Simulation summary

[hybrid DFT (HSE06)] CuGeLa in P6̄m2, no. 187, under biaxial strain of +1.5% in the (0001) plane (remark: without LO-TO splitting): highest phonon wavenumber at q = 0 (without LO–TO splitting) = 194 1/cm
[DFT-PBEsol] strontium pyrotantalate (Sr₂Ta₂O₇) in C2/m, no. 12 (remark: without LO-TO splitting): highest phonon wavenumber at q = 0 (without LO–TO splitting) = 877 1/cm
[vdW-DF2] FNbO₃Tl₂ in I4mm, no. 107 (remark: without LO-TO splitting): highest phonon wavenumber at q = 0 (without LO–TO splitting) = 719 1/cm
[PET-MAD-S 1.6 (machine-learned potential)] AsRbS₃ in Immm, no. 71 (remark: without LO-TO splitting): highest phonon wavenumber at q = 0 (without LO–TO splitting) = 489 1/cm
[DFT-PBEsol] cubic perovskite sodium niobate, at a pressure of 8 GPa (remark: without LO-TO splitting): highest phonon wavenumber at q = 0 (without LO–TO splitting) = 594 1/cm
[DFT-PBEsol] BiCsLiTl in R3m, no. 160 (remark: without LO-TO splitting): highest phonon wavenumber at q = 0 (without LO–TO splitting) = 319 1/cm
[DFT-PBEsol] Al₃NiSc₂ in R3̄m, no. 166 (remark: without LO-TO splitting): highest phonon wavenumber at q = 0 (without LO–TO splitting) = 453 1/cm
[MACE-MPA-0 (machine-learned potential)] NaMnPO5 in P-1 (remark: without LO-TO splitting): highest phonon wavenumber at q = 0 (without LO–TO splitting) = 904 1/cm